First-principles data

baddeleyite (zirconium dioxide) was studied in r2SCAN meta-GGA, where its band gap temperature coefficient near 300 K at fixed lattice (r2SCAN phonons) equals -0.442 meV/K.
Within r2SCAN meta-GGA, ScGa$_7$N$_8$ (Cm) is found to have a band gap temperature coefficient near 300 K at fixed lattice (r2SCAN phonons) of -0.351 meV/K.
Within r2SCAN meta-GGA, zinc blende beryllium oxide is found to have a band gap temperature coefficient near 300 K at fixed lattice (r2SCAN phonons) of -0.261 meV/K.
Within r2SCAN meta-GGA, luzonite Ga$_3$AlAs$_4$ is found to have a band gap temperature coefficient near 300 K at fixed lattice (r2SCAN phonons) of -0.288 meV/K.